Simulation summary

TlLuSe2 [P-3m1] was studied in r2SCAN+rVV10, where its volume equals 28 Å³/atom.

cubic Ba2MgF6 [Fm-3m] was studied in r2SCAN, where its volume equals 15 Å³/atom.

Within r2SCAN, RbBaCoH6 [F-43m] is found to have a volume of 14 Å³/atom.

Within r2SCAN+U, NaCrCl3 [Cc] is found to have a volume of 23 Å³/atom.

Within PBE, ScTiTaB6 [P-6m2] is found to have a volume of 9 Å³/atom.

rhombohedral LiVNi4Ga4 [R-3m] was studied in r2SCAN, where its volume equals 12 Å³/atom.

triclinic CuMnF4 [P-1] was studied in r2SCAN+U, where its volume equals 11 Å³/atom.

orthorhombic Pr2BeSiB6 [Amm2] was studied in PBE, where its volume equals 13 Å³/atom.

Within r2SCAN, RbAl(CN2)2 [I4/mcm] is found to have a volume of 17 Å³/atom.

monoclinic Bi2ThSbO4F5 [P2_1/m] was studied in r2SCAN, where its volume equals 15 Å³/atom.

Within r2SCAN, orthorhombic Sc3ZnB4 [Pmmm] is found to have a volume of 12 Å³/atom.

rhombohedral Hg3Si5Te12 [R3] (NM calculation) was studied in PBE, where its volume equals 64 Å³/atom.